single Ni atom on suspended h-BN monolayer containing one Stone-Wales (5-7-7-5) defect by RPBE on r²SCAN+rVV10 geometries (remark: the same calculation in r2SCAN+rVV10 missed its lab check; the atom heals the defect) -> energy of the transition state for crossing the sheet, with the free atom as zero 0.04 eV, energy of the penetration transition state referenced to the adatom on the pristine sheet 0.47 eV
one Y atom on defect-free freestanding single-layer 1T-PtSe₂ by RPBE on r²SCAN+rVV10 geometries (remark: the same calculation in r2SCAN+rVV10 missed its lab check; may not be converged) -> energy of the transition state for crossing the sheet, with the free atom as zero -3.17 eV